Simulation summary

Ca2PtNi3 [#166] was studied in r²SCAN+SOC, where its DOS near E_F (about ±0.2 eV) equals 0.842 states/eV per atom.

Within GGA-PBEsol, B2NP [#26] ((001) in-plane biaxial strain of +2.4%) (remark: without LO-TO splitting) is found to have a highest phonon wavenumber at q = 0 (without LO–TO splitting) of 909 1/cm.

HgSnS [P3m1] was studied in GGA-PBEsol, where its E_f equals -0.23 eV/atom.

Within CAM-B3LYP, La2ScInO6 [R-3] (on the lattice of La2AlInO6) is found to have a lowest optical phonon frequency at Γ (imaginary shown as negative) of -63.29 1/cm.

TiNb4 [#12] was studied in r²SCAN, where its DOS near E_F (about ±0.2 eV) equals 1.376 states/eV per atom.

Ni5Ag3 [#65] (in the Pd5Ag3 lattice) was studied in GGA-PBEsol (remark: without LO-TO splitting), where its highest phonon wavenumber at q = 0 (without LO–TO splitting) equals 169 1/cm.

Bi3O4Br [#123] was studied in SevenNet-0 (machine-learned potential), where its Hill shear modulus equals 20.19 GPa, its Hill-averaged Young's modulus equals 53.62 GPa, its elastic modulus C11 equals 114.5 GPa, its elastic modulus C12 equals 72.62 GPa, its elastic modulus C13 equals 22.05 GPa and its elastic modulus C33 equals 58.21 GPa.

Within r²SCANh, ordered InP0.75Sb0.25 [#215] is found to have a computed E_g (direct) of 0.776 eV.

Within TM, BaMgAsF [#129] is found to have an E_f of -2.16 eV/atom.

Within r²SCAN, ordered In0.2Al0.8Sb0.8P0.2 [#8] is found to have a mass density of 4.337 g/cm3, a nearest-neighbor distance averaged over all atoms of 2.577 Å, a lattice constant a of 14.27 Å, a unit cell dimension b of 4.318 Å, a c-axis length of 10.59 Å and an angle between the a and c axes of the conventional cell of 119.6 deg.

MoSi2-type Ti2Pd [#139] ((110) in-plane biaxial strain of -0.75%) was studied in vdW-DF3-opt2, where its DOS near E_F (about ±0.2 eV) equals 0.623 states/eV per atom, its mean Fermi velocity ⟨v_F⟩ equals 4.141 10⁵ m/s, its E_strained − E_unstrained equals 1.293 meV atom⁻¹ and its mean in-plane stress σ_∥ (positive = tensile) equals -1.819 GPa.

Within GGA-PBEsol, Na2NbO3F [I4mm] is found to have a reciprocal of the direction-averaged inverse hole effective mass of 1.625 m_e.

HfTaVC2 [#5] was studied in r²SCAN, where its volume equals 13.0 Å³ per atom.

Within r²SCAN+D4, ordered Rb0.5Na0.5CdP [#99] (remark: doubtful) is found to have a static k value of 17.7.

Within r²SCAN, ordered Ga0.5Al0.5N [#31] is found to have a volume of 10.9 Å³ per atom.

Within r²SCAN, V2SiO5 [#141] (ε_[001] = -1.5%, uniaxial) is found to have a lowest optical phonon frequency at Γ (imaginary shown as negative) of 79.80 1/cm.